Simulation summary

tetragonal MgY3Al2 [P4/mmm] by PBEsol (remark: without LO-TO splitting) -> maximum zone-center phonon frequency (no LO-TO splitting) 238 cm^-1
cubic TaRuCoGa [F-43m], (111) biaxial strain, ε = +2% by LDA (VWN) -> average DOS within approximately ±0.2 eV of the Fermi level 0.699 states/eV per atom, average electron speed at the Fermi level 2.465 10⁵ m/s, degree of spin polarisation around EF 26.67 %, maximum local spin moment 0.628 μ_B
tetragonal Ca2Au4Zn3Ga [P-4m2] by r2SCAN -> lattice constant a 4.239 Å, lattice constant c 11.15 Å, ρ 9.398 g/cm3, mean distance to the closest neighbouring atom 2.700 Å
tetragonal CdLi2SiTe4 [I-42m] by vdW-DF-cx -> calculated minimum direct band gap 1.254 eV
tetragonal MgZrCuRh [P-42m] by HSE06 -> average DOS within approximately ±0.4 eV of the Fermi level 0.508 states/eV per atom
monoclinic Ga4Al3In3P4Sb6 [Cm], 6 GPa by HSE06 -> distance from Ga to its farthest first-shell neighbor 2.561 Å, (V − V0)/V0 -7.922 %
In4MnPd5 [P4/mmm], on the lattice of Mg4MnPd5 by PBEsol -> degree of spin polarisation around EF -12.88 %
La2TaNbO8 [C2] by GW (G0W0 from HSE06) -> calculated band gap Eg 5.96 eV
Mg5Y [C2/m] by BEEF-vdW -> average DOS within approximately ±0.2 eV of the Fermi level 0.546 states/eV per atom, energy relative to the Cmmm phase 30.07 meV atom⁻¹
triclinic C6H8O4 [P1], 2 GPa by HSE06+D3 -> calculated band gap Eg 4.50 eV
tetragonal SrCoCdGa2 [P4/mmm], constrained to the SrCoZnGa2 lattice by r2SCAN (remark: doubtful: the cells may be in different spin or electronic states, so their differences needn't come from the stated change) -> average DOS within approximately ±0.2 eV of the Fermi level 0.295 states/eV per atom
CoNi4Ru2Ge4 [P3m1] by PBEsol -> average DOS within approximately ±0.4 eV of the Fermi level 0.827 states/eV per atom